crystal, case, theory, remark, minimum Ti–Br bond length [Å], longest Ti-Br bond distance [Å], length of the shortest bond from titanium to surface oxygen [Å], longest Ti–O(surf) bond length [Å], height above the topmost non-hydrogen atom of the adsorbate-free surface [Å]
bare α-Al2O3(0001), "Ti atom (bonded to 4 Br, and to 3 O of the surface) of intact adsorbed TiBr4, coverage 0.73 per nm²", r²SCAN+rVV10, "partly dissociated, with a bond stretched by over 18%", 2.46, 2.82, 1.97, 2.19, 1.4